Simulation summary

WRu5Al4 in No. 123; PBEsol; electronic density of states near the Fermi level (within about 0.4 eV) 0.667 states/eV per atom
Sr2ZnGa4Ge3 in No. 115, neutral Zn interstitial, 40-atom simulation cell; rev-vdW-DF2; electronic density of states near the Fermi level (within about 0.4 eV) 0.330 states/eV per atom
Hf3ZrSe7Te in No. 156; HSE06+D3(BJ); electronic density of states near the Fermi level (within about 0.4 eV) 0.119 states/eV per atom
HfMnIr2 in No. 225, (110) surface, d_slab = 6.7 Å; r2SCAN; electronic density of states near the Fermi level (within about 0.2 eV) 0.607 states/eV per atom; spin polarization P close to the Fermi level 14.93 %; maximum local spin moment 4.287 Bohr magnetons
Hf4AlP in No. 97; HSE06 (remark: doubtful: it includes the strain energy of another functional's geometry); heat of formation -0.77 eV per atom
Ta5NbMo6 in No. 71; vdW-DF3-opt2 (remark: doubtful: it includes the strain energy of another functional's geometry); heat of formation -0.18 eV per atom
lithium niobite (LiNbO2), Ge-for-Li substitution, 1 of 8 replaced; r²SCAN+rVV10; substitution energy 7.25 eV
V5Cu in No. 65; vdW-DF-cx; average volume per atom 12.9 A^3/atom
WVS3Se in No. 156, Sb-for-S substitution (site 1 of 6), 1 of 18 replaced; PET-OMat-S (machine-learned potential) (remark: doubtful: it includes the strain energy of another functional's geometry); substitution energy 2.11 eV
magnesium sesquicarbide in No. 58, (100) surface, d_slab = 7.9 Å; HSE06; ionization potential 4.95 eV
TaW2Al in No. 71; HSE06 (remark: doubtful: it relaxed to a cell whose proportions differ from the given one's by over 8%); electronic density of states near the Fermi level (within about 0.4 eV) 0.470 states/eV per atom
Ba2AuInO4 in No. 123, neutral Au monovacancy, 32-atom simulation cell; r²SCAN+rVV10 (remark: doubtful: the moment doesn't fit the electron count, so bands are partly filled on this k-mesh); cell spin magnetic moment 0.778 Bohr magnetons; maximum local spin moment 0.161 Bohr magnetons
CrIr in No. 123, (101) surface, d_slab = 10.7 Å; r2SCAN (remark: doubtful); work function Φ 4.74 eV
ScZrPd4Ga2 in No. 187, neutral Sc-on-Zr antisite, 32-atom simulation cell; HSE06; electronic density of states near the Fermi level (within about 0.4 eV) 0.478 states/eV per atom
Zn2Cr3GaSe8 in No. 166, neutral Cr monovacancy, 28-atom simulation cell; HSE06 (remark: not the ground state); computed gap between the highest occupied and lowest unoccupied levels 0.000 eV; cell spin magnetic moment 12 Bohr magnetons; maximum local spin moment 3.171 Bohr magnetons
BaMgCuAs2 in I-4m2, (100) surface, 4.2 Å film; WC; work function Φ 3.79 eV